acetic acid on the clean GaN(10-10) surface, adsorbed without dissociation, 1.01/nm²; r2SCAN+rVV10 (remark: at best metastable, as a reacted form is lower in r2SCAN+rVV10); length of the shortest adsorbate-to-surface O-Ga bond 1.85 Å; length of the shortest adsorbate-to-surface C-N bond 1.54 Å; d_min(H···N) for O-H···N hydrogen bonds donated by the adsorbate 1.91 Å; largest change in d(C–O) from the free to the adsorbed molecule 0.205 Å; largest C-C bond length change upon adsorption 0.019 Å; largest change in d(O–H) from the free to the adsorbed molecule 0.014 Å
WSi₂ (No. 139), C11b-type, under equal biaxial tensile strains in (100), zero stress normal to the plane; RPBE (remark: past the first instability in r2SCAN); average biaxial true stress at 10% equibiaxial strain 28.0 GPa; average biaxial true stress at 11.2% equibiaxial strain 28.6 GPa; average biaxial true stress at 12% equibiaxial strain 28.5 GPa; average biaxial true stress at 12.5% equibiaxial strain 28.0 GPa; average biaxial true stress at 13% equibiaxial strain 26.9 GPa; average biaxial true stress at 14% equibiaxial strain 22.5 GPa
wurtzite CoO(0001) with 5.7 bridging OH per nm² (a model of cobalt's native oxide), reaction O-H* + Ru(tmm)(CO)3 → O-Ru(CO)3(tmm·H)* (Ru(tmm)(CO)3 = tricarbonyl(trimethylenemethane)ruthenium) at a full inhibitor layer of acetylacetone (enol) (bound by Hacac + OH* → C5H7O2* + H2O; 2.8 per nm²), less one molecule per cell,, 1.40 nm² cell, gas at 10 Pa; transition-state theory on optB88-vdW//r2SCAN+rVV10 (remark: not checked against measurements; from a constrained structure, not a true saddle; other bonds change too; the true top may be higher; this method nearly closes the oxide's gap; with estimated vibrations); log10 of the net rate per site in s⁻¹ at 150 °C, ignoring competing reactions -11.7; log10 of the net rate per site in s⁻¹ at 250 °C, ignoring competing reactions -9.6; log10 of the net rate per site in s⁻¹ at 350 °C, ignoring competing reactions -8.4
a shorted capacitor of wurtzite Al0.67Sc0.33N (0001) between Ti-ended TiN(111) electrodes, 12 cation planes thick, ordered alloy with zigzag chains of the rarer cation, rock-salt TiN strained to fit the film, abrupt single-domain model; r2SCAN+rVV10 (remark: not checked against measurements); mean out-of-plane polar cation–anion off-centring in the bulk material 0.50 Å
gas-phase dissociation TaCl4(NHtBu)⁻ → TaCl4⁻ + NHtBu; ωB97M-V//ωB97X-D3(BJ) (remark: not checked against measurements; a ground state's spin is unsure); D(0 K) 3.76 eV
(2×4) mixed-dimer phase of the bare GaP(001) surface, reaction SiH4(g) → SiH3* + H* (dissociative adsorption; SiH3 goes to the P atom and H to the Ga atom) at the two atoms of one dimer (bare Ga and bare P), A = 2.36 nm² per surface cell; r2SCAN+rVV10 (remark: this method missed its lab check on barriers); Ea (relative to the adsorbed state) 0.59 eV; ETS − E(separated reactants) 0.34 eV; activation energy of the reverse reaction 1.26 eV; maximum uphill energy along the reaction pathway, from any state to any later one 0.59 eV
a-In–Ga–Zn–O with cation ratio In:Ga:Zn = 10:1:1, In atom (bonded to 5 O at 2.07 to 2.17 Å) (the higher in coupling of 2 such), quenched sample no. 2, free of defects; r2SCAN with semicore states (remark: such values missed their lab check, which had only other elements; a learned potential made the glass); ¹¹⁵In quadrupolar coupling constant C_Q 270 MHz
unsupported 6-cation-layer slab model of the (0001) surface of α-Al₂O₃ (corundum, R-3c), indices defined for lattice constants 4.8, 4.8, 13.0 Å, nothing adsorbed; one-shot HSE06 on r2SCAN+rVV10 orbitals and geometries (remark: not checked against measurements; the k-mesh can miss a band edge); energy from the valence band maximum to the vacuum level (average of both surfaces) 7.48 eV; electron affinity averaged over both surfaces 1.21 eV; calculated Eg (counting any surface states) 6.27 eV